DFT results

Ni3Ge2 [R-3m], (0001) surface, 12.2 Å film
functional: SG4
remark: doubtful: it includes the strain energy of another functional's geometry
surface energy σ: 1.6 J/m²